{"compound": "Fe2Ni3Al", "space_group": "P4/mmm, tetragonal", "system": "H_i center", "method": "r²SCAN", "remark": "in a cell of 24 atoms", "binding energy of a single interstitial H atom [eV]": -0.14, "relaxation volume Ω_rel of an interstitial hydrogen atom [Å^3]": 2.3}
{"compound": "(10-2)-oriented Pt9Al surface", "space_group": "P-1, triclinic", "method": "r²SCAN", "molecular H2O adsorption energy (DFT, r2SCAN) [eV]": -0.77}
{"compound": "(110)-oriented chalcopyrite BeSiAs2 surface", "space_group": "I-42d, tetragonal", "method": "r²SCAN+rVV10", "surface energy γ [J m-2]": 1.15}
{"compound": "OsC2O2I2", "space_group": "Pbca, orthorhombic", "method": "r²SCAN+rVV10", "E_f [eV atom⁻¹]": -0.59}
{"compound": "MgCdTeS", "space_group": "I4/mmm, tetragonal", "method": "r²SCAN", "E_f [eV atom⁻¹]": -0.84}
{"compound": "HfZrNi2Ge2", "space_group": "P-4m2, tetragonal", "method": "r²SCAN", "magnetic moment [μB per atom]": 0.00}
{"compound": "NaLiCdSnS4", "space_group": "Pc, monoclinic", "system": "element: H", "method": "HSE06+D3", "mean hydrogen binding energy at interstitial sites [eV]": -0.74, "volume increase of the H-filled structure relative to the unfilled host [%]": 2.0, "calculated bandgap of the H-filled structure [eV]": 2.06}
{"compound": "WPtAg", "space_group": "P4/nmm", "method": "GGA-PBEsol", "volume per atom [Å³ per atom]": 15.7}
{"compound": "(311)-oriented half-Heusler TaIrGe surface", "method": "r²SCAN", "remark": "may be polar", "surface energy γ [J m-2]": 2.79}
{"compound": "SnGe3As4", "space_group": "P-6m2, hexagonal", "method": "r²SCAN+rVV10", "calculated density [g/cc]": 5.18, "cohesive energy per atom [eV atom⁻¹]": 3.50, "electronic DOS g(E_F) [per eV per atom]": 0.04}
{"compound": "SnIrO4", "space_group": "Cmmm, orthorhombic", "method": "r²SCAN", "magnetic moment [μB per atom]": 0.00}
{"compound": "TaSeS2", "space_group": "P2_1/m, monoclinic", "method": "r²SCAN+D4", "calculated density [g/cc]": 6.97, "energy relative to competing phases [meV atom⁻¹]": 108, "electronic DOS g(E_F) [per eV per atom]": 0.19}